Calculated properties

Within r2SCAN + transition-state theory with r2SCAN vibrations, Ti5Si3 [P63/mcm] (0.2 at.% excess Si) (remark: this method missed its lab check on diffusion in compounds; a lower path may exist) is found to have a diffusion activation energy Q in the c direction at 300 °C for net transport of entire formula units (not tracer diffusion) of 3.40 eV, a lg(D_∥c/(cm²/s)) for net, non-tracer transport of complete formula units, T = 100 °C of -47.8, a lg(D_∥c/(cm²/s)) for net, non-tracer transport of complete formula units, T = 300 °C of -31.8, a lg(D_∥c/(cm²/s)) for net, non-tracer transport of complete formula units, T = 400 °C of -27.3, a frequency factor D_0 for net mass transport of complete formula units along [001], not tracer diffusion of 0.01 cm²/s and a ΔV* of the net-transport diffusivity of whole formula units (not tracer), along c of 0.81 atomic volumes. orthorhombic PdSi [#62] (stoichiometric crystal) was studied in PBEsol + transition-state theory with r2SCAN vibrations (remark: the same calculation in r2SCAN missed its lab check on diffusion in compounds; a lower path may exist), where its diffusion activation energy Q in the c direction at 300 °C for net transport of entire formula units (not tracer diffusion) equals 2.60 eV, its lg(D_∥c/(cm²/s)) for net, non-tracer transport of complete formula units, T = 100 °C equals -36.7, its lg(D_∥c/(cm²/s)) for net, non-tracer transport of complete formula units, T = 300 °C equals -24.4 and its lg(D_∥c/(cm²/s)) for net, non-tracer transport of complete formula units, T = 400 °C equals -21.0. Rh2Si [Pnma] (0.2 at.% excess Rh) was studied in RPBE + transition-state theory with r2SCAN vibrations (remark: the same calculation in r2SCAN missed its lab check on diffusion in compounds; a lower path may exist), where its activation energy for net-transport (non-tracer) diffusion of whole formula units along the b axis at 300 °C equals 2.80 eV, its log10[D_f.u. (cm² s⁻¹)] for net mass transport, not tracer diffusion, at 100 °C, ∥ b equals -40.4, its log10[D_f.u. (cm² s⁻¹)] for net mass transport, not tracer diffusion, at 300 °C, ∥ b equals -27.7 and its log10[D_f.u. (cm² s⁻¹)] for net mass transport, not tracer diffusion, at 400 °C, ∥ b equals -23.9. Within r2SCAN + transition-state theory with r2SCAN vibrations, TiSi2 [Fddd] (0.2 at.% excess Ti, with a the shortest axis and c the longest) (remark: this method missed its lab check on diffusion in compounds; leaves out a mechanism that could be faster; a lower path may exist) is found to have a diffusion activation energy Q in the c direction at 300 °C for net transport of entire formula units (not tracer diffusion) of 3.27 eV, a lg(D_∥c/(cm²/s)) for net, non-tracer transport of complete formula units, T = 100 °C of -45.2, a lg(D_∥c/(cm²/s)) for net, non-tracer transport of complete formula units, T = 300 °C of -29.8, a lg(D_∥c/(cm²/s)) for net, non-tracer transport of complete formula units, T = 400 °C of -25.6, a frequency factor D_0 for net mass transport of complete formula units along [001], not tracer diffusion of 0.08 cm²/s and a ΔV* of the net-transport diffusivity of whole formula units (not tracer), along c of 0.50 atomic volumes.